First-principles data

formula  space group  case  functional  remark  result
Sr$_{2}$Zn$_{4}$InGaGe$_{2}$  Amm2  -  PBEsol  -  elastic-constant Debye temperature T$_{D}$ 296.7 K
RbLaIn$_{2}$Cl$_{6}$  R3  -  PBEsol  -  atomic volume 35.1 Å3/atom
NiPtAl$_{2}$  P4/mmm  +0.8% uniaxial strain along [001]  GAM  -  lowest zone-center optical phonon frequency (negative if imaginary) 126.6 cm^-1
LiTi$_{2}$C  R3m  -  r2SCAN+SOC  -  atomic volume 15.3 Å3/atom
Y$_{2}$IrCuC  P4/mmm  on the lattice of Y2IrAuC  r2SCAN  -  c-axis resistivity–mean free path product 17.67 10⁻¹⁶ Ω m²
KRbS  P6$_{3}$/mmc  -  PBEsol  doubtful: the cell is unstable against strain in DFT  elastic stiffness coefficient c$_{11}$ 30.90 GPa; elastic stiffness coefficient c$_{12}$ 38.85 GPa; elastic stiffness coefficient c$_{13}$ 6.36 GPa; elastic stiffness coefficient c$_{33}$ 28.46 GPa; elastic stiffness coefficient c$_{44}$ 10.91 GPa
MgYNiCu  F-43m  -  PBEsol  -  lowest zone-center optical phonon frequency (negative if imaginary) 86.61 cm^-1; total EPC strength λ 0.544; mean free path of electrons at 300 K 4.837 nm
Rb$_{2}$PdO$_{2}$  Immm  -  PBEsol+DMFT  -  largest lasting magnetic moment of any d shell in the paramagnetic regime 0.030 μB; largest equal-time local magnetic moment of any d shell 0.834 μB